DFT results

Compound & Case & Functional & Remark & ²⁷Al Fermi contact coupling A_iso [MHz] & ²⁷Al dipolar hyperfine coupling b (A∥ = a_iso + 2b) [MHz] \\
\hline
sapphire (aluminum(III) oxide) & hafnium atom occupying an aluminum lattice site paired with a zinc atom occupying an aluminum lattice site, charge -1, spin 1/2, about C1 symmetry, nucleus: Al with 6 O at 1.78 to 2.01 Å, 3.63 Å from the atom with the most spin & HSE06 & the isotropic part lacks core polarization & 33.4 & 1.33 \\